Simulation summary

| Compound | Symmetry | System | Functional | Computed E_gap [eV] |
|---|---|---|---|---|
| Hf5MoFe4(110) slab | P4/mmm | 8.8 Å thin film | HSE06 hybrid DFT | 0.00 |